First-principles data

| crystal | symmetry | case | method | remark | result |
|---|---|---|---|---|---|
| Nb0.25Cr0.75B2 | P6/mmm | random alloy | r2SCAN meta-GGA | - | E_mix 24.2 meV atom⁻¹; regular-solution interaction parameter 0.388 eV per shared site; volumetric mass density 5.61 g cm⁻³; relative excess volume V^E/V_Vegard 1.4 % |
| hexagonal lanthana | P-3m1, no. 164 | complex of a Ge dopant on a La site and a Hf dopant on a La site | r2SCAN meta-GGA | the host may rearrange around Ge_La–Hf_La(0) | metastable (0/+1) CTL above the VBM 1.92 eV; metastable (-1/0) CTL above the VBM 3.82 eV |
| monoclinic AgGeSeS2 | C2/m, no. 12 | (20-1) face, outermost layer Se, subsurface Ag | r2SCAN+rVV10 | - | surface energy 0.20 J m⁻² |
| trigonal lithium hexathiohypodiphosphate | P-3m1, no. 164 | N dopant on a S site, site 6i at 0.44 0.56 0.75 | r2SCAN with HSE06 band edges | - | (+1/+2) CTL above the VBM 0.04 eV; (+1/+2) CTL below the CBM 3.68 eV; (-1/0) CTL above the VBM 0.75 eV; (-1/0) CTL below the CBM 2.97 eV |
| AgO | P21/c | (111) surface, ending in O over 2 Ag | r2SCAN meta-GGA | - | work function φ 5.88 eV |
| Ba6SrZr(BO3)6 | R-3 | Li on Sr's site | HSE06 hybrid DFT | further charges may be stable | (-1/0) CTL above the VBM 0.86 eV; (-1/0) CTL below the CBM 5.02 eV |
| Pr4N2Te3 | Pnma | (001) surface, ending in Te over Pr | r2SCAN+rVV10 | - | perpendicular relaxation of the outermost tellurium atoms away from the slab's central plane -0.17 Å |
| CdIn4As4Se | R3m | O on As's site, site 3a at 0 0 0.05, in the growth that favours it most | r2SCAN+rVV10 with HSE06 band edges | - | midgap formation energy 1.22 eV |